When Mg₂Si₂Sr (P2₁/m) is calculated with r2SCAN meta-GGA, the smallest silicon–silicon separation d_min is 2.54 Å, the distance between the nearest magnesium and silicon atoms is 2.64 Å and the distance between the nearest strontium and silicon atoms is 3.26 Å. We ran r2SCAN meta-GGA on AuScZn (Immm) and found that its smallest zinc–zinc separation d_min is 2.47 Å, its distance between the nearest gold and zinc atoms is 2.56 Å and its distance between the nearest scandium and gold atoms is 2.95 Å.